Simulation summary

1. LaRhPdSbAs [P4/nmm, no. 129]: DFT (PBEsol) volume 20.1 Å³ per atom
2. monoclinic NiTi, (100)-oriented surface, d_slab = 8.4 Å: PET-MAD-S 1.6 (machine-learned potential) (remark: doubtful: the cell isn't fully relaxed) surface energy 2.45 J/m²
3. cobalt monoboride [I41/amd, no. 141], (110)-oriented surface, d_slab = 5.2 Å: DFT-LDA (remark: doubtful: it includes the strain energy of another functional's geometry) surface energy 2.86 J/m²
4. Sr-Mg-Ag compound Sr6MgAg [I4/mmm, no. 139], (100)-oriented surface, d_slab = 5.7 Å: r2SCAN meta-GGA surface energy 0.40 J/m²
5. Mn-Co-Ni compound MnCo4Ni2 [Cm, no. 8]: DFT (PBEsol) magnetic moment 0.92 μB per atom
6. niobium(IV) sulfide [R3m, no. 160], two-dimensional (2D) nanosheet, 4-layer slab: r2SCAN meta-GGA density of states within about 0.2 eV of the Fermi level 0.654 states/eV per atom
7. Mg-Cu-In compound MgCu2In [P63/mmc, no. 194]: HSE06 hybrid DFT density of states within about 0.4 eV of the Fermi level 0.250 states/eV per atom
8. Cu2Al2SSe3 [C2], Sb substituting for Se (site 2 of 2), 1 in 18: DFT (PBEsol) net spin moment of the cell 0.961 μB, largest spin moment on one atom 0.147 μB
9. Hf3RhAu2Al3 [P-62m], (10-10) surface, 5.8 Å film: PET-MAD-S 1.6 (machine-learned potential) surface energy 2.11 J/m²
10. CdZn3S2Te2 [P3m1], As substituting for Te (site 1 of 2), 1 in 8: DFT-LDA (remark: doubtful: the moment doesn't fit the electron count, so bands are partly filled on this k-mesh) calculated gap between filled and empty levels 0.000 eV
11. Nb-Mo-Ru compound Nb2MoRu [P4/mmm, no. 123], neutral V(Ru), 32 atoms/cell: HSEsol density of states within about 0.4 eV of the Fermi level 0.345 states/eV per atom
12. CoPdNi2Te6 [R3], Cu substituting for Ni (next to 1 Pd and 6 Te), 1 in 6: r2SCAN meta-GGA (remark: doubtful: it relaxed to a cell whose proportions differ from the given one's by over 8%) substitution energy 0.48 eV
13. platinum boride (Pt2B) [Pnnm, no. 58]: r²SCAN+SOC density of states within about 0.2 eV of the Fermi level 0.245 states/eV per atom
14. GaAl5 [P-6m2], Sn substituting for Ga, 1 in 4: r²SCAN+D3(BJ) density of states within about 0.4 eV of the Fermi level 0.369 states/eV per atom
15. DyAl3, (111) film, about 7 Å thick, with Li for the outermost Dy: DFT (PBEsol) (remark: doubtful) spin polarisation near the Fermi level -57.21 %
16. Hf-Zr-Ag compound HfZrAg [P4/nmm, no. 129], (100)-oriented surface, d_slab = 6.2 Å: HSE12 work function 3.36 eV
17. LaBi3, (100) film, about 9 Å thick ({110} on the underlying tetragonal axes), with Pb for the outermost Bi: r2SCAN meta-GGA work function 3.49 eV
18. ordered AlP0.4Sb0.6 [I-4m2, no. 119], O(P), substitution level 1/10: r²SCANh (remark: doubtful: the result may have an error that comes from the set-up or the analysis) largest spin moment on one atom 0.136 μB
19. La-Au-Cu compound LaAuCu4 [F-43m, no. 216], neutral Au(Cu), pure-element reservoirs, 24-atom supercell: DFT-LDA (remark: doubtful: it includes the strain energy of another functional's geometry) formation energy -0.77 eV
20. strontium ruthenium germanide (SrRuGe3) [I4mm, no. 107], Cu(Ru), substitution level 1/5: DFT (PBEsol) substitution energy 0.13 eV
21. L12 ZrPt3: HSE06 hybrid DFT calculated band gap 0.00 eV
22. gold gallium selenide (AuGaSe2) [I-42m, no. 121]: WC electron effective mass 0.42 electron masses
23. Ru5Ni2 [R-3m], (10-11) surface, 11.4 Å film: r2SCAN meta-GGA density of states within about 0.2 eV of the Fermi level 1.274 states/eV per atom
24. Sc2S [P63mc], Cl substituting for S, 1 in 8: HSE06 hybrid DFT substitution energy 1.56 eV
25. strontium molybdenum carbide (SrMo17C18) [R3m, no. 160]: HSE12 density of states within about 0.4 eV of the Fermi level 0.267 states/eV per atom
26. iron germanide (Fe13Ge3) [Pm-3m, no. 221], Mo(Ge), substitution level 1/6: DFT (PBEsol) density of states within about 0.4 eV of the Fermi level 0.908 states/eV per atom, spin polarisation near the Fermi level 0.01 %, net spin moment of the cell 48.49 μB, largest spin moment on one atom 2.550 μB
27. Ta-Mn-Au compound Ta2Mn3Au [P63/mmc, no. 194]: AM05 (remark: doubtful: it includes the strain energy of another functional's geometry) formation energy -0.14 eV per atom
28. Nb-Rh compound NbRh [P2/m, no. 10]: HSE06 hybrid DFT (remark: doubtful: it includes the strain energy of another functional's geometry) formation energy -0.53 eV per atom
29. Sn3Si4C3 [P1, no. 1], neutral V(Si) (site 3 of 4), 30 atoms/cell: SG4 (remark: doubtful: a label or description may not fit the structure that was computed) density of states within about 0.4 eV of the Fermi level 0.216 states/eV per atom
30. cesium sodium thallium fluoride (Cs2NaTlF6) [Fm-3m, no. 225], neutral Na(i), pure-element reservoirs, 40-atom supercell: DFT (PBEsol) (remark: doubtful) formation energy -0.11 eV
31. HgZn2SSe2 [Cm, no. 8]: MACE-MPA-0 (machine-learned potential) volume 24.7 Å³ per atom
32. Zr-Mo-Au compound Zr2MoAu [P4/mmm, no. 123], (110)-oriented surface, d_slab = 7.2 Å: optB88-vdW (remark: doubtful: it includes the strain energy of another functional's geometry) surface energy 1.91 J/m²